First-principles data

Crystal, Symmetry, Theory, (1/ρ)(dρ/dT) at 300 K [% per K], Electrical resistivity at 77 K [micro-ohm cm], "ρ_wire (8 nm, 300 K, best of three axes) [micro-ohm cm]", Current-weighted MFP at 300 K [nm], τ_Drude (300 K) [fs], κ_el at 300 K from the Wiedemann–Franz relation [W m⁻¹ K⁻¹]
trigonal Zr6N, P-31m, DFT-r2SCAN, 0.36, 14, 100, 3.5, 8.9, 8.1
ThCr2Si2-type SrCo2Si2, I4/mmm, DFT-r2SCAN, 0.39, 2.0, 25, 14, 23, 48
tetragonal Nb3Te2, I4/mmm, PBEsol+SOC, 0.36, 4.7, 31, 6.2, 9.7, 24
hexagonal Pt2Te, P6_3/mmc, DFT-r2SCAN, 0.35, 3.0, 22, 7.7, 8.3, 48
body-centered cubic rubidium, -, DFT-r2SCAN, 0.33, 1.2, 37, 54, 68, 150
hexagonal SrYPt2As2, P6_3/mmc, DFT-r2SCAN, 0.35, 6.4, 34, 6.7, 10, 23
hexagonal YHg3, P6_3/mmc, PBEsol+SOC, 0.34, 7.5, 47, 4.7, 6.4, 22
cubic BaPtSn, P2_13, PBEsol+SOC, 0.34, 11, 99, 12, 23, 15